Calculated properties

| Crystal | System | Method | Remark | Polar displacement in the film's middle as a share of the bulk's (along the bulk's direction) [%] | Polar displacement of the cations relative to the anions in the film's middle (in-plane magnitude) [Å] |
|---|---|---|---|---|---|
| freestanding Hf0.5Zr0.5O2 membrane with (100) faces and 6 cation layers, derived from the polar oIII polymorph (Pca2_1) | clean slab, biaxial strain of +3%, polar axis along c, alternating Hf/Zr layers | r2SCAN+rVV10 | not checked against measurements; it may have no barrier to the lower form; only metastable | 74 | 0.204 |